{"compound": "Si(100)-(2×1)-H phase with all dimers doubly occupied as H–Si–Si–H", "system": "band of the Si-H stretch of SiH bonded to Ru and three Si (one mode per cell) at the reacting site after the step Si-H* + RuCp2 → Si-Ru(C5H5)* + CpH, A_cell = 1.2 nm²", "method": "r2SCAN+rVV10", "remark": "not checked against measurements; this method's intensities are noisy on Si and Ge, and weak ones by twofold or more; the product may have lower forms", "infrared intensity per cell for polarization perpendicular to the surface [km/mol]": 13}
{"compound": "Q³ α-cristobalite SiO2(101) surface (4.9 SiOH nm⁻²)", "system": "band of the O-H stretch of weakly hydrogen-bonded OH bonded to Si (3 modes per cell) at the reacting site before the step O-H* + Si(nPr)(OMe)3 → O-Si(nPr)(OMe)2* + MeOH, A_cell = 1.6 nm²", "method": "GGA-PBEsol", "remark": "not checked against measurements", "infrared intensity per cell for polarization perpendicular to the surface [km/mol]": 43}